Computed values

The band of the symmetric C-H stretch of CH3 bonded to Hf (one mode per cell) at the reacting site after the step O-H* + Hf(MeCp)2Me(OMe) → O-Hf(MeCp)Me(OMe)* + MeCpH on α-cristobalite SiO<sub>2</sub>(101) slab bearing 4.9 single silanols (≡Si-OH) per square nanometer of surface (A<sub>cell</sub> = 1.6 nm²) was studied in r²SCAN+rVV10 (remark: such values missed their lab check in r2SCAN+rVV10; the product may have lower forms), where its ω<sub>harm</sub> equals 2987 cm^-1, its anharmonic vibrational frequency in the Morse approximation equals 2858 cm^-1 and its ν̃_harm with H replaced by ²H equals 2143 cm^-1.